DFT results

When Al_Zn in zinc(II) selenide (q = +1, n_def = 1 × 10²⁰ cm⁻³, no scattering by free carriers) is calculated with PBEsol (partly with r²SCAN force constants) + T-matrix and Boltzmann transport (remark: the same calculation in r2SCAN missed its lab check on dopants that give free carriers; the defect's scattering is probably a little low), the phonon thermal conductivity degradation (T = 300 K) is 9.6 % and the 1/κ_defective − 1/κ_pristine at 300 K is 5.8 m K/kW. When Ni on Ge's site in diamond-cubic Ge (Fd-3m) (neutral, 1e20 defects/cm³) is calculated with r²SCAN + T-matrix and Boltzmann transport (remark: this method missed its lab check; rough, as its electronic state depends on the k-points), the phonon thermal conductivity degradation (T = 300 K) is 66 % and the 1/κ_defective − 1/κ_pristine at 300 K is 32 m K/kW. We ran r²SCAN + T-matrix and Boltzmann transport on W on Al's site in AlSb (F-43m) (charge +1, 2 unpaired electrons, no free-carrier scattering, 1e20 defects/cm³) (remark: this method missed its lab check on dopants that give free carriers; the defect's scattering is probably a little low; leaves out scattering by the defect's spin or reorientation) and found that its phonon thermal conductivity degradation (T = 300 K) is 64 % and its 1/κ_defective − 1/κ_pristine at 300 K is 29 m K/kW. When Co on Zn's site in wurtzite ZnO (P63mc) (neutral, 3 unpaired electrons, 1e20 defects/cm³, averaged over directions) is calculated with PBEsol (partly with r²SCAN force constants) + T-matrix and Boltzmann transport (remark: the same calculation in r2SCAN missed its lab check; leaves out scattering by the defect's spin or reorientation; the change in the bonds probably reaches beyond the atoms calculated; sensitive to a small gap between the defect's levels), the phonon thermal conductivity degradation (T = 300 K) is 3.0 % and the 1/κ_defective − 1/κ_pristine at 300 K is 0.67 m K/kW. We ran HSE06 (partly with r²SCAN force constants) + T-matrix and Boltzmann transport on S on N's site in beta-Si3N4 (P63/m) (2c (on the threefold axis) N site, charge -1, no free-carrier scattering, 1e20 defects/cm³, averaged over directions) (remark: the same calculation in r2SCAN missed its lab check on dopants that give free carriers; the defect's scattering is probably a little low; this method makes the pure crystal's conductivity far too high; a defect's relative effect may be much too large) and found that its phonon thermal conductivity degradation (T = 300 K) is 50 %. We ran HSE06 (partly with r²SCAN force constants) + T-matrix and Boltzmann transport on Cr_Al in aluminum arsenide (defect conc. 1E20/cm3, q = -1, 4 unpaired e⁻, excl. free-carrier scattering) (remark: the same calculation in r2SCAN missed its lab check on dopants that give free carriers; the defect's scattering is probably a little low; leaves out scattering by the defect's spin or reorientation; from a small supercell, whose images affect the defect strongly; the force constants are rough) and found that its phonon thermal conductivity degradation (T = 300 K) is 77 % and its 1/κ_defective − 1/κ_pristine at 300 K is 34 m K/kW. We ran r²SCAN + T-matrix and Boltzmann transport on B_P in indium(III) phosphide (charge state 0, 2 unpaired spins, defect concentration 1e20 cm⁻³) (remark: this method missed its lab check; leaves out scattering by the defect's spin or reorientation; rough, as its electronic state depends on the k-points; sensitive to a small gap between the defect's levels) and found that its phonon thermal conductivity degradation (T = 300 K) is 74 % and its 1/κ_defective − 1/κ_pristine at 300 K is 44 m K/kW. When Co_i in cubic boron arsenide (F-43m) (defect conc. 1E20/cm3, q = +1, 2 unpaired e⁻, excl. free-carrier scattering) is calculated with r²SCAN + T-matrix and Boltzmann transport (remark: this method missed its lab check on dopants that give free carriers; leaves out scattering by the defect's spin or reorientation), the phonon thermal conductivity degradation (T = 300 K) is 90 % and the 1/κ_defective − 1/κ_pristine at 300 K is 5.9 m K/kW.